Simulation summary

formula & case & method & remark & infrared intensity (per cell, summed over both in-plane directions) [km/mol] \\
\hline
amorphous SiO2 surface with 4.1 OH groups per nm² & band of the skeletal bend at Si bonded to C and three O (mixed with the symmetric Si-O stretch of O bonded to two Si; the higher in wavenumber of 2 such; one mode per cell) at the reacting site after the step O-H* + SiPh(OMe)3 → O-SiPh(OMe)2* + MeOH, supercell cross-section 1.5 nm² & GGA-PBEsol & not checked against measurements; one small patch, and a learned potential made the glass; the product may have lower forms; less sure, as it couples to atoms that were held; rough, from few k-points & 320 \\